Simulation summary

CoAsS [Pmn2₁] was studied in DFT-r2SCAN, where its crystallographic density Dx equals 6.25 g cm⁻³, its decomposition energy ΔEd (compound minus competing phases) equals -65 meV atom⁻¹ and its cohesive energy per atom equals 4.00 eV per atom. In experiments on CoAsS (cobaltite, Pca21), the density is 6.33 g/cm³ (natural mineral).

Within DFT-r2SCAN, Hg2GeSe4 [I-4] is found to have a crystallographic density Dx of 6.89 g cm⁻³, a decomposition energy ΔEd (compound minus competing phases) of -9 meV atom⁻¹ and a cohesive energy per atom of 2.43 eV per atom. In the lab, it shows a density of 7.223 g/cm³ (low-temperature tetragonal, 298 K, calculated from lattice parameters, X-ray).

Within DFT-r2SCAN, Rh₃BeZnSi [P3m1] is found to have a crystallographic density Dx of 9.39 g cm⁻³, a decomposition energy ΔEd (compound minus competing phases) of 38 meV atom⁻¹, a cohesive energy per atom of 5.12 eV per atom and a Fermi-level density of states of 0.18 per eV per atom.

Within DFT-r2SCAN, orthorhombic Ca₂Si is found to have a crystallographic density Dx of 2.18 g cm⁻³, a decomposition energy ΔEd (compound minus competing phases) of -43 meV atom⁻¹ and a cohesive energy per atom of 3.49 eV per atom. As measured, it has a density of 2.12 g/cm³ (X-ray density).

CsPbPSe₄ [Pnma] was studied in r²SCAN+rVV10, where its crystallographic density Dx equals 5.24 g cm⁻³, its decomposition energy ΔEd (compound minus competing phases) equals -8 meV atom⁻¹ and its cohesive energy per atom equals 3.31 eV per atom. In the lab, it shows a density of 5.226 g/cm³ (orthorhombic, calculated from X-ray cell).

Within r²SCAN+rVV10, BaPtH₄ [Immm] is found to have a crystallographic density Dx of 6.71 g cm⁻³, a decomposition energy ΔEd (compound minus competing phases) of -34 meV atom⁻¹ and a cohesive energy per atom of 3.59 eV per atom.

Within DFT-r2SCAN, CsNaThTe₃ [Cmcm] is found to have a crystallographic density Dx of 5.28 g cm⁻³, a decomposition energy ΔEd (compound minus competing phases) of 49 meV atom⁻¹ and a cohesive energy per atom of 3.80 eV per atom.

half-Heusler LaPtBi [F4̄3m] was studied in DFT-r2SCAN, where its crystallographic density Dx equals 10.80 g cm⁻³, its decomposition energy ΔEd (compound minus competing phases) equals -72 meV atom⁻¹, its cohesive energy per atom equals 5.13 eV per atom and its Fermi-level density of states equals 0.01 per eV per atom.

SrMg₂Pt₂ [I4/mmm] was studied in DFT-r2SCAN, where its crystallographic density Dx equals 8.10 g cm⁻³, its decomposition energy ΔEd (compound minus competing phases) equals -11 meV atom⁻¹, its cohesive energy per atom equals 4.17 eV per atom and its Fermi-level density of states equals 0.36 per eV per atom.

Sn₃Se₂Br₂ [R3̄m] was studied in r²SCAN+rVV10, where its crystallographic density Dx equals 5.37 g cm⁻³, its decomposition energy ΔEd (compound minus competing phases) equals 59 meV atom⁻¹ and its cohesive energy per atom equals 3.25 eV per atom.

MgPd6BSb [F-43m] was studied in DFT-r2SCAN, where its crystallographic density Dx equals 9.77 g cm⁻³, its decomposition energy ΔEd (compound minus competing phases) equals 37 meV atom⁻¹, its cohesive energy per atom equals 4.35 eV per atom and its Fermi-level density of states equals 0.51 per eV per atom.

K₂SrMgI₆ [Cmc2₁] was studied in DFT-r2SCAN, where its crystallographic density Dx equals 3.52 g cm⁻³, its decomposition energy ΔEd (compound minus competing phases) equals 19 meV atom⁻¹ and its cohesive energy per atom equals 2.90 eV per atom.